Computed values

monoclinic Cu3PSe3S [#8]; r2SCAN (remark: without LO-TO splitting); highest optical phonon frequency at Γ 407 cm-1
rhombohedral PtLi8O6 [#148]; r2SCAN; optical dielectric constant 3.69; phonon contribution to the static permittivity 6.23; refraction index 1.92; birefringence δ 0.036; normal-incidence reflectivity from ε∞ 0.099; αe 14.2 Å³ per formula unit
CaLaGa3O7 [P21]; r2SCAN; upper bound on the polarization switching barrier 63.4 meV per atom; polar well depth ΔE per atom (upper bound) 63.4 meV per atom; excess energy of the non-polar reference phase over the polar crystal 63.4 meV per atom
orthorhombic GeO2 [#40]; r2SCAN; powder SHG coefficient 1.57 pm/V; largest nonlinear optical coefficient d with fundamental and second harmonic polarised in the same direction 2.23 pm/V; Miller coefficient 0.387 pm/V
kilchoanite (Ca3Si2O7), free carriers (electrons); r2SCAN with spin–orbit coupling; thermopower S with 1e+18 carriers/cm³ at 900 K -551 μV/K; thermopower S with 1e+19 carriers/cm³ at 900 K -354 μV/K; thermopower S with 1e+20 carriers/cm³ at 900 K -168 μV/K
rhombohedral SnZnAsP [#160]; r2SCAN; vibrational Helmholtz free energy at 50 K 33 meV per atom; vibrational Helmholtz free energy at 100 K 29 meV per atom; vibrational Helmholtz free energy at 200 K 9 meV per atom; vibrational Helmholtz free energy at 298 K -21 meV per atom; vibrational Helmholtz free energy at 600 K -155 meV per atom; vibrational Helmholtz free energy at 1000 K -392 meV per atom
rhombohedral Sr6YAlB6O18 [#148]; r2SCAN; root mean square atomic displacement (Sr, ∥ c, 298 K) 0.084 angstrom; √⟨u_⊥c²⟩ of Sr at 298 K 0.083 angstrom; root mean square atomic displacement (Y, ∥ c, 298 K) 0.067 angstrom; √⟨u_⊥c²⟩ of Y at 298 K 0.074 angstrom; root mean square atomic displacement (Al, ∥ c, 298 K) 0.064 angstrom; √⟨u_⊥c²⟩ of Al at 298 K 0.070 angstrom
Ba2TaO3N [Cmcm]; r2SCAN; theoretical bandgap energy 1.39 eV